Simulation summary

1. lutetium manganese carbide LuMn$_{2}$C$_{2}$ (No. 70): hybrid DFT (HSE06) formation enthalpy 0.40 eV atom⁻¹